Computed values

We ran WC on PdPtNi6B4 (space group Amm2) (remark: doubtful: it includes the strain energy of another functional's geometry) and found that its E_mix (ref. PdNi3B2 and PtNi3B2, both Fmm2) is -0.290 meV per atom.